Computed values

formula; space group; case; theory; remark; largest single-site spin moment (m_max) [Bohr magnetons]
AmCl3; P63/m; (0001) surface, 4.1 Å film; DFT (PBEsol); doubtful: the result may have an error that comes from the set-up or the analysis; 5.724
K2MnI5; I4mm; (100) surface, 12.5 Å film; hybrid DFT (HSE06); -; 4.372